Formula	Space group	Functional	Result
Mg3Rh2Al7	C2/c	DFT-r2SCAN	resistivity times mean free path along worst axis 30.6 ×10⁻¹⁶ Ω m²
ScZrN$_2$	P4/mmm, tetragonal	DFT-r2SCAN	plasma frequency 6.53 eV; rms Fermi velocity 9.43 ×10⁵ m/s; resistivity times mean free path 11.1 ×10⁻¹⁶ Ω m²; lowest plasma frequency 6.50 eV; highest plasma frequency 6.55 eV; resistivity times mean free path along best axis 11.0 ×10⁻¹⁶ Ω m²
Sc$_5$Mn	C2/m, monoclinic	DFT-r2SCAN	electrons per atom (filled shells, Sc 3d) 1.9; band centre from the Fermi level (filled shells, Sc 3d) -1.06 eV; electrons per atom (filled shells, Mn 3d) 5.5; band centre from the Fermi level (filled shells, Mn 3d) -3.42 eV
La2CuSiN	P21/m	DFT-r2SCAN	field gradient Vzz (Cu) 10.2 ×10²¹ V/m²; field gradient's asymmetry (Cu) 0.49; quadrupole coupling size (Cu) 54.3 MHz; highest NQR line (Cu) 28.2 MHz; field gradient Vzz (Si) -1.70 ×10²¹ V/m²; field gradient's asymmetry (Si) 0.93
CsPuF$_5$	C2/c, monoclinic	r²SCAN shifted to the HSE06 gap	refractive index at long wavelengths 1.40; electronic permittivity 1.96; refractive index at 589 nm 1.41; birefringence at long wavelengths 0.043; birefringence at 589 nm 0.042; Abbe number 60
Ag$_2$SnV$_3$S$_6$	P-62m, hexagonal	DFT-r2SCAN	volume 17.7 Å³/atom
Gd$_2$Pd$_2$O$_7$	Fd-3m, cubic	DFT-r2SCAN	mean Bader charge (Gd) 2.19 e; mean Bader charge (Pd) 1.52 e; mean Bader charge (O) -1.06 e
Mg$_6$RhGa$_2$	P-62m, hexagonal	DFT-r2SCAN	absorption of a small sphere in water (400 to 700 nm) 12 μm²/μm³; absorption of a small sphere in water (700 to 1350 nm) 3.3 μm²/μm³
Ca$_2$Pd$_6$InB	C2/m, monoclinic	DFT-r2SCAN	field gradient Vzz (Ca) 2.01 ×10²¹ V/m²; field gradient's asymmetry (Ca) 0.04; quadrupole coupling size (Ca) 1.98 MHz; highest NQR line (Ca) 0.425 MHz; field gradient Vzz (In) -24.8 ×10²¹ V/m²; field gradient's asymmetry (In) 0.02
YTa2Fe3	P4/mmm	DFT-r2SCAN	electrons per atom (filled shells, Y 4d) 2.3; band centre from the Fermi level (filled shells, Y 4d) -1.67 eV; electrons per atom (filled shells, Ta 5d) 4.1; band centre from the Fermi level (filled shells, Ta 5d) -2.59 eV; electrons per atom (filled shells, Fe 3d) 6.9; band centre from the Fermi level (filled shells, Fe 3d) -1.71 eV
NpS$_2$Cl$_2$	C2/m, monoclinic	r²SCAN+rVV10	elastic constant (C46) -0.9 GPa
LaSn$_4$	Imma, orthorhombic	DFT-r2SCAN	absorption of a small sphere in water (400 to 700 nm) 12 μm²/μm³; absorption of a small sphere in water (700 to 1350 nm) 2.6 μm²/μm³
La$_3$Ir$_3$Ga	Cmcm, orthorhombic	DFT-r2SCAN	elastic constant (C44) 32.8 GPa; elastic constant (C55) 13.5 GPa; elastic constant (C66) 20.4 GPa
Li$_2$BiIrO$_6$	R3, rhombohedral	DFT-r2SCAN	net magnetic moment 0.20 μB/atom
Y2Mn3Al9	Cmcm	DFT-r2SCAN	volume 17.0 Å³/atom
Nd$_2$Ni$_7$P$_4$	Pmn2$_1$, orthorhombic	DFT-r2SCAN	electrons per atom (filled shells, Nd 5d) 2.5; band centre from the Fermi level (filled shells, Nd 5d) -3.24 eV; electrons per atom (filled shells, Ni 3d) 8.9; band centre from the Fermi level (filled shells, Ni 3d) -2.26 eV; electrons per atom (filled shells, P 3p) 3.8; band centre from the Fermi level (filled shells, P 3p) -4.93 eV